Computed values

Within DFT (r2SCAN), Y₄GeSe₃ (I4/mmm, no. 139) is found to have a ΔEf of -1.88 eV atom⁻¹.

Within DFT (r2SCAN), stannite SnCoCu₂S₄ is found to have a ΔEf of -0.47 eV atom⁻¹.

NiTlKF₆ (P3̄1c, no. 163) was studied in r²SCAN+U, where its ΔEf equals -2.36 eV atom⁻¹.

Within DFT (r2SCAN), CuPdSe4 (P2/c) is found to have a ΔEf of -0.18 eV atom⁻¹.

Within DFT (r2SCAN), Ce₂PoO₆ (P3̄m1, no. 164) is found to have a ΔEf of -2.82 eV atom⁻¹.

CrBaIO₆ (P312, no. 149) was studied in DFT (r2SCAN), where its ΔEf equals -1.72 eV atom⁻¹.

SnSc₄Te₃ (I4/mmm, no. 139) was studied in r²SCAN+rVV10, where its ΔEf equals -1.20 eV atom⁻¹.

CuLaCsCl₅ (C2/c, no. 15) was studied in r²SCAN+rVV10, where its ΔEf equals -2.10 eV atom⁻¹.

SrCa2Zn3 (P4/mmm) was studied in DFT (r2SCAN), where its ΔEf equals -0.20 eV atom⁻¹.

NaLiN₂O₆ (C2/c, no. 15) was studied in DFT (r2SCAN), where its ΔEf equals -0.98 eV atom⁻¹.

Within DFT (r2SCAN), Al₂HfGe (I4/mmm, no. 139) is found to have a ΔEf of -0.38 eV atom⁻¹.

Within r²SCAN+rVV10, AcTl₃Sb₂Te₆ (C2/m, no. 12) is found to have a ΔEf of -0.58 eV atom⁻¹.

Ag₅Na₃Cl₈ (R3̄m, no. 166) was studied in DFT (r2SCAN), where its ΔEf equals -1.18 eV atom⁻¹.

La8Bi5As (I-4) was studied in r²SCAN+rVV10, where its ΔEf equals -1.19 eV atom⁻¹.

Within DFT (r2SCAN), Ba2ZrTiS6 (R-3m) is found to have a ΔEf of -2.00 eV atom⁻¹.

KTiVF6 (C2/c) was studied in r²SCAN+U, where its ΔEf equals -3.32 eV atom⁻¹.